Computed values

Within PBE+D3, the (0 0 1) face of alpha-cristobalite SiO₂ (P4₃2₁2) (12.0 Å thin film) (remark: doubtful: it includes the strain energy of another functional's geometry) is found to have a surface energy of 2.11 J/m². Experiment gives SiO2 (amorphous) a mean surface energy of 0.26 J/m² (296 K, total surface energy, anhydrous, heat of solution).
Within PET-OMat-S (machine-learned potential), the (010) surface of CoNiGe2 (Pmc21) (17.9 Å film) is found to have a surface energy of 1.77 J/m².
The (010) surface of α-PbF2 (Pnma) (7.7 Å film) was studied in PBEsol, where its surface energy equals 0.25 J/m².
Within EAM (force field), the (1 0 0) face of Ag (C2/m) (5.9 Å thin film) is found to have a surface energy of 1.08 J/m². In the lab, Ag (Fm-3m) shows a mean surface energy of 1.13 J/m².